At the r2SCAN+rVV10 level, the band of the symmetric Si-C stretch of CH3 bonded to Si (mixed with the symmetric Si-O stretch of O bonded to two Si; one mode per cell) at the reacting site before the step O-SiMe3* + [AlMe2(OiPr)]2 → O-Al2Me3(OiPr)2* + SiMe4 (earlier: SiMe3(NMe2) binds at O-H and loses NMe2 as HNMe2) on α-cristobalite SiO2(101) with 4.9 single silanols per nm² (1.6 nm² cell) shows a mean length of the stretching bonds of 1.860 Å and a Cartesian force constant between the bond's two atoms (along the bond) of 15.3 eV/Å².